r2SCAN+U run on K2NiO2 (I4/mmm) finished: formation energy = -1.3 eV per atom
phonons at Γ and the response to a field (r2SCAN+U) run on O14Pb5Ti5 (P1) finished: static permittivity, as AMSET was given it = 44.8, polar phonon's effective energy = 45 meV
r2SCAN+U run on Zn3MnS4 (I-42m) finished: volume = 20 Å³ per atom
r2SCAN, with independent particles run on Y2Zn17 (R-3m), gap: HSE06 finished: thickness for an optical density of 3 at 193 nm = 55 nm, film's refractive index n at 193 nm = 0.50, film's extinction coefficient k at 193 nm = 2.12
r2SCAN+rVV10 run on MgN2Sn (Pna2_1) finished: lattice thermal conductivity in its best direction at 300 K by the Boltzmann equation in r2SCAN = 48.20 W/(m K)
r2SCAN run on AlNOZn (P3m1) finished: electronic permittivity by r2SCAN = 4.10
r2SCAN run on Mo2GaC MAX phase (P63/mmc), (10-10) surface finished: surface energy = 1.7 J/m²
Boltzmann equation in r2SCAN+rVV10 run on Ba3O8V2 (R-3m) finished: share of the lattice thermal conductivity that is tunnelling between modes at 300 K by the Boltzmann equation in r2SCAN = 27.56 %, ratio of the best direction's lattice thermal conductivity to the worst's at 300 K by the Boltzmann equation in r2SCAN = 1.07, lattice thermal conductivity in r2SCAN with dispersion forces at 300 K in the worst direction = 1.15 W/(m K), mean width of the phonons, as a share of their frequency, at 300 K by the Boltzmann equation in r2SCAN = 6.24 %, mean lattice thermal conductivity at 300 K by the Boltzmann equation in r2SCAN = 1.18 W/(m K)
HSE06, on the structure from r2SCAN+rVV10, of the electrons alone, at long wavelengths run on KNa2GdBr6 (R3) finished: birefringence = 0.002, refractive index = 1.682
r2SCAN with the coupling to phonons run on La3Pd4 (R-3) finished: Sommerfeld coefficient γ in r2SCAN, with any correction for spin-orbit coupling = 15.03 mJ/(mol K²)
r2SCAN, of the electrons alone, at long wavelengths run on HfMgO3 (R3c) finished: birefringence = 0.026, refractive index = 1.959
r2SCAN run on N4Ti5 (C2/m) finished: net magnetic moment = 0.0 μB per atom